First-principles data

NaVMoO6 (space group Cm)
functional: r²SCAN+rVV10
net magnetic moment μ: 0.00 μ_B/atom

TbHoAl4 (space group F-43m)
functional: r²SCAN
remark: 4f moments left out
net magnetic moment μ: 0.00 μ_B/atom

marcasite-type platinum dibismuthide
functional: r²SCAN
net magnetic moment μ: 0.00 μ_B/atom

Rb2Pd3S4 (space group Fmmm)
functional: r²SCAN+rVV10
net magnetic moment μ: 0.00 μ_B/atom

MnAu3 (space group P63/mmc)
functional: r²SCAN
net magnetic moment μ: 0.00 μ_B/atom

MnFeF4 (space group C2/m)
functional: r²SCAN+U
net magnetic moment μ: 0.83 μ_B/atom

beta-silver gallate
functional: r²SCAN+rVV10
net magnetic moment μ: 0.00 μ_B/atom

PtO(OH) (space group Pmn21)
functional: HSE
net magnetic moment μ: 0.00 μ_B/atom

Ca3Ir(CN)3 (space group P63/m)
functional: r²SCAN
net magnetic moment μ: 0.00 μ_B/atom

RbNaSe (space group P63/mmc)
functional: r²SCAN+rVV10
net magnetic moment μ: 0.00 μ_B/atom

CsLaS2 (space group R3m)
functional: r²SCAN+rVV10
net magnetic moment μ: 0.00 μ_B/atom

CuFeCl6 (space group P2/c)
functional: r²SCAN+rVV10
net magnetic moment μ: 0.88 μ_B/atom

KCu4Si2 (space group R-3m)
functional: r²SCAN+rVV10
net magnetic moment μ: 0.00 μ_B/atom

SnGeO3 (space group R-3)
functional: r²SCAN
net magnetic moment μ: 0.00 μ_B/atom

K2COS2·2H2O (space group P1)
functional: r²SCAN
net magnetic moment μ: 0.00 μ_B/atom

KCu2TaSe4 (space group Ama2)
functional: HSE
net magnetic moment μ: 0.00 μ_B/atom

Rb3Mo2Br9 (space group R3m)
functional: r²SCAN+U+rVV10
net magnetic moment μ: 0.00 μ_B/atom

Tl2SrSnTe4 (space group I-42m)
functional: HSE
net magnetic moment μ: 0.00 μ_B/atom

La4P3 (space group I-43d)
functional: GGA-PBEsol
net magnetic moment μ: 0.00 μ_B/atom

Ce3Ni2B2N3 (space group I4/mmm)
functional: r²SCAN
remark: the magnetic order is undecided
net magnetic moment μ: 0.20 μ_B/atom

Na2MgSn (space group P63/mmc)
functional: GGA-PBE
net magnetic moment μ: 0.00 μ_B/atom

HoNiGe (space group Pnma)
functional: r²SCAN
remark: 4f moments left out
net magnetic moment μ: 0.00 μ_B/atom

Fe8Rh3Al (space group Pmmm)
functional: r²SCAN
net magnetic moment μ: 2.05 μ_B/atom

RbLiBr2 (space group Cmcm)
functional: r²SCAN
net magnetic moment μ: 0.00 μ_B/atom